[ωB97M-V/SMD//B3LYP-D4] aqueous Si etch reaction in which water assisted by NH2(CH2)2NH2 splits the Si-Si bond of the model cluster Si(OH)3-SiH3, with 3 extra explicit water molecules and 1 M etchant, via an associative route (remark: this method missed its lab check): reactant-complex free energy at 25 °C, referenced to the free reactants = -2.1 kJ mol⁻¹, ΔG‡(TS1) relative to separated reactants (Si–O formation + 2 H transfers, 25 °C) = 49.2 kJ mol⁻¹, relative Gibbs energy of intermediate 1 (adduct, 25 °C, separated reactants = 0) = 35.4 kJ mol⁻¹, G_rel of the second TS (Si–Si bond rupture, 25 °C, zero at the isolated reactants) = 39.5 kJ mol⁻¹, ΔG of the second intermediate vs. separated reactants (bond broken, new group bound to the center, 25 °C) = -2.8 kJ mol⁻¹, relative Gibbs energy of IM3 at 25 °C (bond broken, new group bound to the center, separated reactants = 0) = -0.4 kJ mol⁻¹
[ωB97M-V/SMD//B3LYP-D4] neutral Si–O bond hydrolysis in Si(OH)3–OSiH3 (SiO2 cluster model) in water, microsolvated by 2 additional waters, in pure water, associative channel (remark: this method missed its lab check): reactant-complex free energy at 25 °C, referenced to the free reactants = 12.8 kJ mol⁻¹, Gibbs free energy change at 25 °C from the separated reactants to transition state 1 (Si-O bond-forming step) = 54.6 kJ mol⁻¹, ΔGIM relative to the sum of the isolated reactants (adduct intermediate, T = 25 °C) = 53.6 kJ mol⁻¹, G(TS2) − ΣG(isolated reactants) for Si–O bond breaking with 3 H transfers at 25 °C = 95.1 kJ mol⁻¹, G_rel of the product complex (25 °C, reference: infinitely separated reactants) = 29.3 kJ mol⁻¹
[r2SCAN-D4/SMD//B3LYP-D4] aqueous reaction Si(NHSiH3)(OSiH3)(OH)-OSiH3 + H2O (Si-O bond cleavage, silicon oxynitride cluster model), microsolvated by 3 additional waters, in pure water, associative channel (remark: this method missed its lab check): reactant-complex free energy at 25 °C, referenced to the free reactants = 8.9 kJ mol⁻¹, relative Gibbs energy of intermediate 1 (adduct, 25 °C, separated reactants = 0) = 44.3 kJ mol⁻¹, ΔG(IM2) relative to isolated reactants (adduct, T = 25 °C) = 67.5 kJ mol⁻¹, free energy of adduct intermediate IM3 with respect to the isolated reactants at 25 °C = 67.6 kJ mol⁻¹, G_rel of the product complex (25 °C, reference: infinitely separated reactants) = 22.1 kJ mol⁻¹
[ωB97M-V/C-PCM//B3LYP-D4] reaction in which Cl2 oxidizes the Si-Si bond of the silicon model cluster Si(SiH3)2(OH)-SiH3 in water, extra explicit H2O: 3, etchant: 1 mol/L, mechanism: one-step oxidation (remark: this method missed its lab check): reactant-complex free energy at 25 °C, referenced to the free reactants = 18.1 kJ mol⁻¹, Gibbs energy of the transition state relative to the separated reactants (2 Si-Cl bonds form, Si-Si breaks and Cl-Cl breaks, 25 °C) = 77.3 kJ/mol, G_rel of the product complex (25 °C, reference: infinitely separated reactants) = -381.4 kJ mol⁻¹
[r2SCAN-D4/SMD//B3LYP-D4] aqueous cleavage of the Si-Si bond of SiH3-SiH3 (a cluster model of silicon) by HO2⁻ (keeping its O-O bond), with 3 extra explicit water molecules and 1 M etchant, via an associative route (remark: this method missed its lab check): reactant-complex free energy at 25 °C, referenced to the free reactants = 25.7 kJ mol⁻¹, Gibbs free energy change at 25 °C from the separated reactants to transition state 1 (Si-O bond-forming step) = 28.4 kJ mol⁻¹, relative Gibbs energy of intermediate 1 (adduct, 25 °C, separated reactants = 0) = 19.2 kJ mol⁻¹, ΔG of the second intermediate vs. separated reactants (bond broken, new group bound to the center, 25 °C) = 46.0 kJ mol⁻¹, Gibbs free energy of TS3 (2 H transfers) relative to the separated reactants at 25 °C = 52.8 kJ mol⁻¹, G_rel of the product complex (25 °C, reference: infinitely separated reactants) = -58.1 kJ mol⁻¹
[ωB97M-V/C-PCM//B3LYP-D4] aqueous-phase oxidation of GeH2(SiH3)-SiH3 (a cluster representing SiGe) at the Ge-Si bond by the HO2⁻ ion, stepwise oxidation mechanism, 2 additional explicit waters, etchant concentration 1 mol/L (remark: this method missed its lab check): reactant-complex free energy at 25 °C, referenced to the free reactants = 39.6 kJ mol⁻¹, ΔG(INT) vs. separated reactants (bond intact, 25 °C) = 2.8 kJ mol⁻¹, Gibbs energy of the second transition state relative to the separated reactants (Ge-O forms, Ge-Si breaks and O-O breaks, 25 °C) = 35.5 kJ/mol, G_rel of the product complex (25 °C, reference: infinitely separated reactants) = -413.3 kJ mol⁻¹
[ωB97M-V/C-PCM//B3LYP-D4] OH⁻ attack in aqueous solution that breaks the Si–Si bond of Si(OH)-Si below the dimer of a nine-atom Si(100) cluster passivated with hydrogen, with 3 extra explicit water molecules and 1 M etchant, via an associative route (remark: this method missed its lab check): reactant-complex free energy at 25 °C, referenced to the free reactants = -21.1 kJ mol⁻¹, Gibbs energy of activation for TS1 measured from the separated reactants (Si-O formation and H transfer, 25 °C) = 31.9 kJ mol⁻¹, relative Gibbs energy of intermediate 1 (adduct, 25 °C, separated reactants = 0) = -2.4 kJ mol⁻¹, G_rel of the second TS (Si–Si bond rupture, 25 °C, zero at the isolated reactants) = -0.6 kJ mol⁻¹, ΔG of the second intermediate vs. separated reactants (bond broken, new group bound to the center, 25 °C) = -23.8 kJ mol⁻¹, Gibbs free energy of TS3 (H transfer) relative to the separated reactants at 25 °C = -10.1 kJ mol⁻¹
[PBE0-D3(BJ)/SMD//B3LYP-D4] aqueous cleavage of the Si-O bond of SiF3-OAs(OH)2 (a cluster model of arsenic-doped oxide) by F⁻, with 3 extra explicit water molecules and 1 M etchant, via an associative route (remark: this method missed its lab check): reactant-complex free energy at 25 °C, referenced to the free reactants = 16.6 kJ mol⁻¹, Gibbs free energy change at 25 °C from the separated reactants to transition state 1 (Si-F bond-forming step) = 23.1 kJ mol⁻¹, relative Gibbs energy of intermediate 1 (adduct, 25 °C, separated reactants = 0) = -27.0 kJ mol⁻¹, free energy of the second transition state (formation of the Si–O bond) relative to the isolated reactants at 25 °C = 1.8 kJ mol⁻¹, ΔG(IM2) relative to isolated reactants (adduct, T = 25 °C) = -13.2 kJ mol⁻¹, Gibbs free energy of TS3 (3 H transfers) relative to the separated reactants at 25 °C = 9.2 kJ mol⁻¹